| Crystal | Case | Functional | Remark | Transition level above valence band of β-Ga2O3 (+3/+2) [eV] |
|---|---|---|---|---|
| V_O + S near the interface of amorphous Al2O3 on beta-Ga2O3(-201) | within non-crystalline Al2O3, 1.1 Å from interface no. 1 | HSE | one site in one model; a metastable level; the glass itself may hold the carrier; includes a wider rearrangement of the stack; this method missed its lab check | 0.96 |